{"formula": "InGaZnO4 in the amorphous state", "case": "Zn atom (neighbours O at 1.94, 1.97 and 2.06 Å; nearest metal Zn at 3.19 Å; 1.72 Å from the defect) at an O vacancy (charge +2; the missing O was bonded to 3 In and 1 Zn; nearest metals Zn at 1.7 Å, In at 2.2 Å, In at 2.3 Å, Ga at 3.1 Å and Ga at 3.3 Å)", "xc": "LAK on r2SCAN geometries", "remark": "such values missed their lab check; a learned potential made the glass; includes a lasting rearrangement of the glass", "⁶⁷Zn quadrupole coupling constant (C_Q) [MHz]": 40.9, "electric-field-gradient (EFG) asymmetry η": 0.56}